Crystal & Space group & Case & Method & Remark & Result \\
\hline
a-InGaO (In:Ga = 2:1) & - & O atom (bonded to 3 In and 1 Ga; 2.72 Å from the defect) at an O vacancy holding two H (charge 0; as two H on metals; the missing O was bonded to 4 In; nearest metals In at 2.1 Å, In at 2.2 Å, In at 2.6 Å, In at 2.6 Å and In at 3.5 Å) & HSE06 on r²SCAN geometries & such values missed their lab check; a learned potential made the glass & electric quadrupole coupling constant C_Q of the O-17 nucleus -2.10 MHz \\
AlN & - & P(N), charge 0, atom: Al with 3 N at 1.87 to 1.88 Å and 1 P at 2.18 Å, 2.2 Å from the defect & PBEsol ΔSCF on r²SCAN geometries & such values missed their lab check, which had only other elements & E_B(Al 2p) − E_B(Al 2p, perfect crystal) -0.46 eV \\
2×1-reconstructed Si(100) with OH and H sharing each dimer and no alternation of the OH side along the row & - & reaction O-H* + O-HfCl3* → (O)2HfCl2* + HCl (later ligand exchange; following O-H* + HfCl4 → O-HfCl3* + HCl; the grafted Hf is bonded to one O and one OH of the surface), 1.18 nm² simulation cell & transition-state theory on rev-vdW-DF2//r²SCAN+rVV10 & r2SCAN+rVV10 missed its lab check on barriers; the products lie above the transition state & log₁₀ of the first-order rate constant for barrier crossing at 100 °C, in s⁻¹ 6.2; log₁₀ of the first-order rate constant for barrier crossing at 200 °C, in s⁻¹ 7.5; log₁₀ of the first-order rate constant for barrier crossing at 300 °C, in s⁻¹ 8.3; log₁₀ of the first-order rate constant for barrier crossing at 400 °C, in s⁻¹ 8.9 \\
amorphous In-Ga-Zn oxide (In:Ga:Zn = 1:1:2) & - & O atom (bonded to 2 Ga and 1 Zn; to 1 In, 1 Ga and 2 Zn without the defect; 1.58 Å from the defect) at an O vacancy (charge +2; the missing O was bonded to 2 Ga and 1 Zn; nearest metals Ga at 1.7 Å, Zn at 1.9 Å, Ga at 1.9 Å, Zn at 3.3 Å and In at 3.3 Å) & LAK on r²SCAN geometries & such values missed their lab check; a learned potential made the glass; the structure isn't a minimum in HSE06; includes a lasting rearrangement of the glass & electric quadrupole coupling constant C_Q of the O-17 nucleus 4.31 MHz \\
gaseous GeEt3 & - & - & ωB97M-V//PBE0-D3(BJ) & - & ground-state multiplicity 2 \\
Re₂C & P6₃/mmc, hexagonal & - & RPBE & not checked against measurements & Fermi surface area (both spin channels included) 27.6 Å⁻²; ⟨v_F⟩ 8.03 ×10⁵ m/s; N(E_F) 0.253 states/(eV atom) \\
second transition state in the aqueous cleavage of the Si-O bond of Si(OPO(OH)2)(OSiH3)2-OSiH3 (a cluster model of SiO2) by HF2⁻ & - & 3 further explicit waters, etchant at 1 mol/L, associative path; at this point: 2 H transfers & B3LYP-D4/C-PCM & - & Si–O distance to the leaving group 1.864 angstrom; magnitude of the imaginary vibrational frequency 366 1/cm \\
gas-phase dissociation InH(NMe3) → In(NMe3) + H & - & - & ωB97M-V//ωB97X-D3(BJ) & not checked against measurements & D_0 2.66 eV \\
ZnInGaO₄ & R3m, rhombohedral & Ir(Zn) & hybrid DFT (HSE06) & a further charge may be stable & maximum stable charge state, q_max 3 e; lower limit of the stable charge states 0.00 e \\
Ag adatom on bare TiN(111), Ti-terminated & - & - & RPBE & the same calculation in r2SCAN+rVV10 missed its lab check on metal adatoms; the program warned about an electronic state; the slab's magnetism may be an artefact & adatom adsorption energy, E_ads = E(slab+atom) − E(slab) − E(atom) -2.497 eV \\
hydroxylated α-cristobalite SiO₂(101) with 4.9 single silanols per nm² & - & reaction O-Hf(NEtMe)3* + HCOOH → O-Hf(NEtMe)2(O2CH)* + HNEtMe (co-reactant's ligand exchange; following O-H* + Hf(NEtMe)4 → O-Hf(NEtMe)3* + HNEtMe; the grafted Hf is bonded to one O and one OH of the surface), 1.63 nm² simulation cell & RPBE//r²SCAN+rVV10 & not checked against measurements & adsorption energy before reaction (negative if bound) 0.07 eV; energy change from the separated reactants to the separated products, at the energetically preferred site found -1.35 eV \\
amorphous HfO₂ with 6.7 OH/nm² & - & reaction O-H* + SiMe3(NEt2) → O-SiMe3* + HNEt2 (SiMe3(NEt2) = (diethylamino)trimethylsilane), 1.19 nm² periodic slab model & r²SCAN+rVV10 & this method missed its lab check on barriers; one patch of a glass that a learned potential made; the saddle covers only part of the step & energy barrier with respect to the adsorbed state 0.80 eV; E_TS relative to the separated reactants -0.31 eV \\
the gas-phase reaction InH2(SiH3) → InH + SiH4 & - & - & PBE0-D3(BJ) & not checked against measurements & one-step enthalpy of the transition state relative to the reactants at 298 K 133.7 kJ mol⁻¹; single-step entropy of the transition state relative to the reactants at 298 K and 1 bar -31 J/(mol K) \\
gas-phase reaction W(iBu)F5 → WF5 + iBu & - & - & ωB97M(2)//PBE0-D3(BJ) & - & bond dissociation enthalpy at 298 K 200.0 kJ mol⁻¹ \\
the reaction CH3NCH* → CH3NC* + H* on Sc/Si-terminated ScSi(010) (axes c < a < b) & - & - & harmonic transition-state theory on RPBE//rev-vdW-DF2 & - & base-10 logarithm of the forward reaction rate constant in s⁻¹ at 200 °C 5.6; base-10 logarithm of the forward reaction rate constant in s⁻¹ at 300 °C 6.9; base-10 logarithm of the forward reaction rate constant in s⁻¹ at 400 °C 7.8; log₁₀(k_−1/s⁻¹), reverse step, per site with θ = 1 for each reacting adsorbate, T = 300 °C 5.6 \\
amorphous SiCN:H with a hydrogen content of 39 at.% (simulation cell Si₃₆N₂₂C₂₈H₅₄) & - & reaction Si-N + H2S → Si-SH + H-N of one molecule with one Si-N bond, lowest obtained in a survey of bonds of the same type & r²SCAN+rVV10 & barely checked against measurements; the glass is a bond-switching model; probably about 0.2 eV too low, to judge by coupled cluster on molecules; not counting bonds whose product is barely a minimum; the attacked bond doesn't fully break; a higher saddle may lie on the way & E_TS (vs. free gas + empty glass) 0.13 eV \\
F-adsorbed Ru(0001) (θ = 11.9 F/nm², initially adsorbate-free surface) & - & in-plane supercell area: 0.76 nm2 & r²SCAN+rVV10 & - & back-bond scission count per cell 0.0 \\
pristine W(110) & - & reaction [C2H3O2]* + MoO2Cl2 → Cl* + [C2H3O2]MoO2Cl* at a full inhibitor layer of acetic acid (bound by AcOH → C2H3O2* + ½ H2; 7.4 per nm²), 1.48 nm² supercell, gas pressure 10 Pa & transition-state theory on optB88-vdW//r²SCAN+rVV10 & not checked against measurements; an unconfirmed saddle; the adsorbed precursor is ionized, so this holds only at about one per cell; the product can fall back, so it assumes a further step that takes 1 s; with estimated vibrations & log10 of net reaction events per site per second at 250 °C, disregarding competing reactions -20.6; log10 of net reaction events per site per second at 400 °C, disregarding competing reactions -19.1; log10 of net reaction events per site per second at 550 °C, disregarding competing reactions -18.2 \\
AlMe2(OiPr) adsorbed on bare Mo(110) & - & molecular adsorption, coverage 0.89 nm⁻² & r²SCAN+rVV10 & at best metastable, as a reacted form is lower in r2SCAN+rVV10 & E_def,surf 0.35 eV; ΔE_def of the adsorbate 1.68 eV; interaction energy of the deformed adsorbate and surface -4.86 eV; dispersion component of the adsorption energy from the nonlocal correlation functional -0.73 eV \\
lone Mo adatom on the Ir-alloyed Cu(111) surface, with Ir in 25% of top-layer sites & - & - & r²SCAN+rVV10 & not checked against measurements; a lower route may have been missed; the adatom is metastable, as it's lower once it enters or rearranges the surface; it may sink or react before it hops; the added element's arrangement is assumed & lowest hopping diffusion barrier 0.656 eV; adatom–substrate atom exchange barrier 1.114 eV \\
gaseous Sn(SH)⁻ & - & triplet, anion of: (sulfanyl)tin & ωB97M-V//ωB97X-D3(BJ) & the singlet is spin-contaminated, so the true gap is probably about twice this & triplet-to-singlet electronic energy change 0.15 eV \\
reaction Mo(N(CH3)2)4(g) + Si2H6(g) → MoSi2(s) + 4 HN(CH3)2(g) + H2(g) & - & - & r²SCAN+rVV10//rev-vdW-DF2 & this method missed its lab check, putting depositions too far uphill & electronic energy of reaction -3.75 eV; Gibbs free energy of reaction at 200 °C and 1 bar partial pressure of each gas -5.31 eV; Gibbs free energy of reaction at 300 °C and 1 bar partial pressure of each gas -5.69 eV; Gibbs free energy of reaction at 400 °C and 1 bar partial pressure of each gas -6.06 eV \\
bixbyite In₂O₃ & - & Be(In), 24d site, 6 oxygen neighbours, average distance 2.19 Å, growth conditions that minimize the formation energy, with beryllium at -4.85 eV and indium at -2.98 eV relative to the pure elements & r²SCAN with HSE06 band edges & not checked against measurements & formation energy (charge +3, Fermi level at VBM) 0.75 eV; formation energy (charge +2, Fermi level at VBM) 1.29 eV; formation energy (charge +1, Fermi level at VBM) 2.13 eV; formation energy (charge -1, Fermi level at VBM) 4.90 eV; formation energy for E_F in the middle of the band gap 3.43 eV \\
bare (0001) surface of α-Al₂O₃ & - & surface O atom (bonded to 3 Al, and to Si of the adsorbate; 0.1 Å below the adsorbate-free surface's top heavy atom) beside reacted SiH2Cl2 (split into SiH2 (on O) and 2 × Cl (on Al)), θ = 0.73 nm⁻² & r²SCAN on r²SCAN+rVV10 geometries & other products may be lower & ground-state q_Bader(O) -1.69 e; net Bader charge of the core-ionized oxygen atom, core-hole charge included -0.99 e \\